Calculated properties

double perovskite Ba2NiMoO6 [No. 225], temperature: 300, grain: 20 by Boltzmann equation in r²SCAN+U => mean relative phonon linewidth at room temperature (BTE, r2SCAN+U) 1.49 %, relative contribution of phonon coherences to the lattice thermal conductivity at room temperature (BTE, r2SCAN+U) 4.72 %
Gd2ZrO5 [No. 14], temperature: 300 by Boltzmann equation in r²SCAN+U => mean relative phonon linewidth at room temperature (BTE, r2SCAN+U) 5.96 %, relative contribution of phonon coherences to the lattice thermal conductivity at room temperature (BTE, r2SCAN+U) 35.93 %
Li3Fe5Cr10O24 [No. 8] by Boltzmann equation in r²SCAN+U => mean relative phonon linewidth at room temperature (BTE, r2SCAN+U) 0.58 %
CdMnSnO4 [No. 91], temperature: 300 by Boltzmann equation in r²SCAN+U => mean relative phonon linewidth at room temperature (BTE, r2SCAN+U) 2.00 %, relative contribution of phonon coherences to the lattice thermal conductivity at room temperature (BTE, r2SCAN+U) 6.00 %
B-site ordered inverse spinel NiFe2O4 [No. 91], temperature: 300, grain: 20 by Boltzmann equation in r²SCAN+U => mean relative phonon linewidth at room temperature (BTE, r2SCAN+U) 1.20 %, relative contribution of phonon coherences to the lattice thermal conductivity at room temperature (BTE, r2SCAN+U) 2.56 %
CuMnVO4 [Cmcm] by Boltzmann equation in r²SCAN+U => mean relative phonon linewidth at room temperature (BTE, r2SCAN+U) 14.44 %
olivine MnFeSiO4, temperature: 300 by Boltzmann equation in r²SCAN+U => mean relative phonon linewidth at room temperature (BTE, r2SCAN+U) 3.49 %, relative contribution of phonon coherences to the lattice thermal conductivity at room temperature (BTE, r2SCAN+U) 15.17 %
MgNi4O8 [No. 44], temperature: 300 by Boltzmann equation in r²SCAN+U => mean relative phonon linewidth at room temperature (BTE, r2SCAN+U) 0.90 %, relative contribution of phonon coherences to the lattice thermal conductivity at room temperature (BTE, r2SCAN+U) 1.00 %